Computed values

formula	symmetry	case	method	remark	result
NiScGe	Pnma	r2SCAN structure, axes b < a < c	PBEsol + Boltzmann transport with a constant mean free path	the same calculation in r2SCAN missed its lab check; so anisotropic that a polycrystal's value can lie far from the mean	apparent carrier density from the size of the mean Hall coefficient at 295 K 2.26 ×10²² cm⁻³; Hall mobility at 295 K per nm of mean free path 1.67 cm²/(V s)
hydroxylated α-Al2O3(0001), with 15.3 bridging OH per nm²	-	reaction O-H* + O-ZnEt* → (O)2Zn* + C2H6 (later ligand exchange; following O-H* + ZnEt2 → O-ZnEt* + C2H6; the grafted Zn is bonded to one O and two OH of the surface), 1.37 nm² cell	rev-vdW-DF2//r2SCAN+rVV10	r2SCAN+rVV10 missed its lab check on barriers	activation barrier 1.49 eV; reverse barrier (from the adsorbed products) 1.23 eV
InGaZnO4 (IGZO)	P2/m	tungsten-vacancy pair (W(In)–Va(In)), Ga and Zn ordered in rows, charge +1, spin 1/2, on the In site with 6 O at a mean 2.19 Å and the In site with 6 O at a mean 2.19 Å, about C1 symmetry, nucleus: In with 6 O at 2.14 to 2.22 Å, 5.06 Å from the atom with the most spin	HSE06 hybrid DFT	the isotropic part lacks core polarization	principal ¹¹⁵In hyperfine value (smallest in size) -4.94 MHz; principal ¹¹⁵In hyperfine value (middle in size) -5.67 MHz; principal ¹¹⁵In hyperfine value (largest in size) -5.85 MHz
4H-SiC	P63mc	P on C's site next to interstitial F, 4H polytype, charge 0, on the C site with 4 Si at 1.88 to 1.90 Å, atom: F with 3 Si at 1.88 to 2.01 Å, 1 P at 2.25 Å and 5 C at 2.28 to 2.34 Å, part of the defect	r2SCAN ΔSCF	such values missed their lab check, which had only other elements	core-level F 1s binding-energy shift (relative to F on C's site at charge +1) -2.58 eV; initial-state part of the F 1s shift (relative to F on C's site at charge +1) -2.52 eV; final-state (screening) part of the F 1s shift (relative to F on C's site at charge +1) -0.06 eV
Al_4 on fully CH3-terminated Si(111) (one CH3 on each top Si atom)	-	lowest form found, unreacted with the surface	r2SCAN+rVV10	this method missed its lab check	binding energy per atom against isolated adatoms (positive if bound) 1.49 eV; energy to detach one atom as an isolated adatom 2.19 eV; energy per atom relative to the bulk metal 2.02 eV; binding energy per atom against free atoms (positive if bound) 1.72 eV; energy to split into adsorbed clusters of 2 and 2 atoms 2.82 eV
OH-terminated m-HfO2(-111) (terminal OH: 2.3 nm⁻², bridging OH: 2.3 nm⁻²)	-	surface Hf atom (bonded to 5 O, and to F of the adsorbate; 2.0 Å below the adsorbate-free surface's top heavy atom) beside reacted NF3 (split into FN (on O) and 2 × F (on Hf)), coverage 0.76 per nm²	HSE06 ΔSCF on r2SCAN+rVV10 geometries	its lab check passed, but had no case like this; its calibration, in a metal, may not carry over; other products may be lower; less sure for a transition metal in a compound	core-level Hf 4f7/2 binding energy (from the vacuum level of the adsorbate-free surface, calibrated to one measured line) 21.75 eV
gaseous TaO(OH)3⁺	-	doublet, cation of: trihydroxooxotantalum	ωB97X-D3(BJ)	-	lowest Hirshfeld spin population on one hydroxo ligand 0.00; highest Hirshfeld spin population on one hydroxo ligand 0.03
gaseous Ti(NMe2)2(OH)2	-	name: bis(dimethylamido)dihydroxotitanium	ωB97M-V//ωB97X-D3(BJ)	-	N 2p share of the orbital emptied by vertical ionization 66 %; H 1s share of the orbital emptied by vertical ionization 17 %; Ti 3d share of the orbital emptied by vertical ionization 9 %; root-mean-square radius of the orbital emptied by vertical ionization 1.6 Å
PbTaS2	P63/mmc	r2SCAN structure	LAK + Boltzmann transport with a constant relaxation time	the same calculation in r2SCAN missed its lab check on Hall coefficients for a constant mean free path; may not be converged; so anisotropic that a polycrystal's value can lie far from the mean	ordinary weak-field Hall coefficient at 295 K (negative if electron-like) (field along a) 2.36 ×10⁻¹⁰ m³/C; ordinary weak-field Hall coefficient at 295 K (negative if electron-like) (field along c) 0.672 ×10⁻¹⁰ m³/C; ordinary weak-field Hall coefficient at 295 K (negative if electron-like) (averaged over directions) 1.79 ×10⁻¹⁰ m³/C
thermal ALD of IrSi on Si-terminated IrSi(011) (axes b < a < c) from Ir(CH2CHCH2)(CO)3, then SiHCl3, then H2	-	doses: 10 Pa for 2 s then 100 Pa for 10 s then 100 Pa for 10 s, with 5 s purges	a mean-field microkinetic model on rev-vdW-DF2 (worse than guessing on published processes)	this model missed its lab check; growth from the precursor alone may be false; the model has no sink for the precursor's carbon, so any that stays limits growth; unlimited, CVD-like growth from an endless supply of gas, off the film's composition, with solid C favoured	net Ir growth per cycle (300 °C) 9.3 atoms/nm²; net Si growth per cycle (300 °C) 1.4 atoms/nm²; net Ir growth per cycle (400 °C) 600 atoms/nm²; net Si growth per cycle (400 °C) 1.8 atoms/nm²
GaN (gallium(III) nitride)	-	interstitial rhodium, net spin 0 μB at charge +3 and 1 μB at charge +2	r2SCAN + one-dimensional multiphonon theory with HSE06 coupling	from an extrapolated curve; other routes probably dominate; depends on where the coupling is taken; such values missed their lab check badly, and real capture can be far faster	direct multiphonon capture cross-section at 300 K (electron capture at charge +3) 1.4e-18 cm²
InMe3 adsorbed on amorphous SiO2 with 4.1 OH per nm²	-	coverage 0.69 per nm², intact	rev-vdW-DF2//r2SCAN+rVV10	the same calculation in r2SCAN+rVV10 missed its lab check; one small patch, and a learned potential made the glass; the surface is metastable, as it has a lower form	adsorption energy (negative if bound) -0.62 eV
the second intermediate in the aqueous cleavage of the Si-N bond of SiF3-NH2 (a cluster model of silicon nitride) by HF2⁻	-	3 further explicit waters, etchant at 1 mol/L, associative path; at this point: adduct	ωB97M-V/SMD//B3LYP-D4	-	Si-N Wiberg bond order (bond to the leaving group) 0.49; intrinsic atomic orbital charge on the central Si 2.08 e; intrinsic atomic orbital charge on the leaving N -0.80 e
TiN (titanium mononitride)	Fm-3m	(210) surface, 16.1 Å slab, relaxed in the 1×1 cell, cut between atomic planes 0.95 Å apart, with Ti and N outermost on both sides, for the N atom 0.94 Å below the outermost atom	r2SCAN meta-GGA	r2SCAN probably overstates the clean faces' magnetism	outward displacement from the bulk site 0.01 Å; lateral displacement from the bulk site 0.05 Å; Bader charge -1.72 e; shortest N-Ti distance 1.893 Å
initially bare Ru(0001), after adsorbing 23.8 F per nm²	-	0.76 nm² cell	r2SCAN+rVV10	a rebuilt layer, which a real surface needn't reach; this method missed its lab check on level shifts	work function 7.74 eV; change in work function from the unmodified surface 2.67 eV
gas-phase reaction B(OiPr)3 + HF → BF(OiPr)2 + iPrOH	-	-	transition-state theory on PBE0-D3(BJ)	not checked against measurements; the barrier from the reactants' complex may be much higher	log10 of the rate per molecule in s⁻¹ under 100 Pa of the co-reactant (200 °C) -4.4; log10 of the rate per molecule in s⁻¹ under 100 Pa of the co-reactant (300 °C) -3.2; log10 of the rate per molecule in s⁻¹ under 100 Pa of the co-reactant (400 °C) -2.3
CH2-bridged OSG (SiCOH) with CH2 at 25% of the bridging sites (modeled as Si32C16O48H32)	-	one HF molecule, at one cell's bottleneck, in a ring of 7 Si and 7 O atoms, centred 2.42 Å from the nearest atom of the undisturbed glass, closest contact H to O 1.59 Å	transition-state theory on r2SCAN+rVV10	not checked against measurements; the glass is a bond-switching model; uncertain by an order of magnitude or more; a real film may be far more permeable	log10 of the permeability in mol/(m s Pa) (that cell's, dilute gas, 200 °C) -13.4; log10 of the permeability in mol/(m s Pa) (that cell's, dilute gas, 400 °C) -13.9
F at the Σ19 (116)[1-10] symmetric tilt grain boundary in bcc Mo	-	one solute atom per 0.61 nm²	DFT (PBEsol)	the same calculation in r2SCAN missed its lab check	segregation energy from a substitutional site in bulk Mo (negative if bound) (most stable site) -3.07 eV
SiO2 on Si(001) (model 2)	-	O atom (bonded to 2 Si at 1.63 to 1.66 Å with an angle of 141°; 2.9 Å from the defect's centre; 0.7 Å into the Si from the interface) at interstitial H (charge 0; spin moment 1 μB; 0.1 Å into the Si from the interface) in a stack	PBEsol ΔSCF on HSE06 geometries	atoms' shifts narrowly missed their lab check; one small model of the interface	initial-state part of the O 1s shift (relative to the same atom without the defect) 0.04 eV; final-state (screening) part of the O 1s shift (relative to the same atom without the defect) -0.02 eV
Si2ON2 (disilicon dinitride oxide)	Cmc2_1	silicon-site copper	HSE06 hybrid DFT	less sure for a partly filled d or f shell; the host's gap may be too narrow; this method missed its lab check	transition level above valence band (-2/-3) 5.62 eV; transition level below conduction band (-2/-3) 0.97 eV
aqueous half-reaction [RuO4] + e⁻ ⇌ [RuO4]⁻	-	-	ωB97M-V/SMD//B3LYP-D4 with 12 explicit outer waters	the method's mean absolute error on like measurements is 0.19 V	standard reduction potential vs SHE 1.45 V
NaCl-type scandium bismuthide	-	r2SCAN structure	HSE06 + Boltzmann transport with a constant mean free path	the same calculation in r2SCAN missed its lab check; without dispersion, so weakly bound layers or chains may lie too far apart; the mean Hall coefficient's sign depends on the scattering that is assumed	ordinary weak-field Hall coefficient at 295 K (negative if electron-like) -7.36 ×10⁻¹⁰ m³/C
initially unpassivated palladium (111) surface with hydrogen adsorbed to an areal density of 11.4 atoms/nm²	-	0.79 nm² cell	RPBE//r2SCAN+rVV10	r2SCAN+rVV10 missed its lab check on level shifts; r2SCAN+rVV10's magnetism here may be an artefact	work function 5.19 eV; change in work function from the unmodified surface 0.16 eV
the gas-phase dissociative ionization e⁻ + TiF(OH)2 → TiF(OH)⁺ + OH + 2 e⁻	-	-	ωB97M-V//ωB97X-D3(BJ)	not checked against measurements	thermochemical threshold energy at 0 K 12.36 eV
gas-phase dissociative ionization e⁻ + SiH2(nPr) → SiH(nPr) + H⁺ + 2 e⁻	-	-	r2SCAN-D4//ωB97X-D3(BJ)	not checked against measurements	thermochemical threshold energy at 0 K 16.72 eV
m-ZrO2(-111) hydroxylated with 4.5 bridging OH nm⁻²	-	reaction O-[C3H9Si]* + HfCl4 → O-HfCl3* + [C3H9Si]Cl at a full inhibitor layer of (dimethylamino)trimethylsilane (bound by SiMe3(NMe2) + H* → SiC3H9* + C2H7N; 3.0 per nm²), less one molecule per cell,, 1.33 nm² cell, gas at 10 Pa	transition-state theory on rev-vdW-DF2//r2SCAN+rVV10	not checked against measurements; with estimated vibrations	log10 of the rate constant of the reaction from the adsorbed state in s⁻¹ (250 °C) 1.4
coincidence interface of Rh(111) with Ta-terminated WC-type TaN(0001)	-	matched at 16:13 surface cells, rotated by 13.9°, TaN strained by 1.5% and 1.5%	RPBE	not checked against measurements; an idealized interface	work of cleaving inside the Rh, leaving its interfacial layer attached 2.70 J/m²
initially bare Ir(111), after adsorbing 11.8 S per nm²	-	reaction 1/2 S2(g) → S(surface), 0.76 nm² cell	r2SCAN+rVV10	this method missed its lab check; a rebuilt layer, which a real surface needn't reach	mean reaction energy (from zero up to this coverage) -1.91 eV; mean reaction energy (from 7.9 per nm² up to this coverage) -0.54 eV
regular Si-N bond near the interface of Si3N4 on the polar faces of GaN	-	1.1 Å into the amorphous Si3N4 from interface 2, the N face, (000-1), of GaN against Si3N4, total charge 0, reaction: Si-N + H2O → Si-OH + H-N	HISS	one path at one site in one model; the bonds that change differ from those named; an end point may not be fully relaxed; may include a change elsewhere in the stack; a higher saddle may be missing; more than one step, with one saddle converged; not checked against measurements	forward barrier 1.61 eV
gaseous ScBr3	-	10 Pa in 100 Pa of N2	ωB97M(2)//PBE0-D3(BJ)	not checked against measurements	log10 of the equilibrium fraction of formula units that are monomers (100 °C) -7.6; log10 of the equilibrium fraction of formula units that are monomers (200 °C) -4.6; log10 of the equilibrium fraction of formula units that are monomers (300 °C) -2.6; log10 of the equilibrium fraction of formula units that are monomers (400 °C) -1.2
bare Cu(111) surface	-	reaction tBuCOOH → O2CtBu* + H* (by O-H scission; tBuCOOH = pivalic acid), 0.88 nm² cell, gas at 10 Pa	transition-state theory on optB88-vdW//r2SCAN+rVV10	r2SCAN+rVV10 missed its lab check on sticking probabilities; assumes that the H is carried off	log10 of the net rate per site in s⁻¹, ignoring competing reactions (150 °C) 1.0; log10 of the net rate per site in s⁻¹, ignoring competing reactions (250 °C) 0.8; log10 of the net rate per site in s⁻¹, ignoring competing reactions (350 °C) 0.7; log10 of the net rate per site in s⁻¹, ignoring competing reactions (450 °C) 0.7
NiAl(110) at a terrace Br density of 1.1 per nm²	-	etch step *Al + *Br → AlBr(g) (the Al is an adatom, and takes Br from the terrace), 0.92 nm² cell	transition-state theory on r2SCAN+rVV10	not checked against measurements; a higher saddle may lie on the way; the products lie above the transition state	log10 of the rate constant of crossing the barrier in s⁻¹ (25 °C) 9.9; log10 of the rate constant of crossing the barrier in s⁻¹ (250 °C) 10.9; log10 of the rate constant of crossing the barrier in s⁻¹ (600 °C) 11.5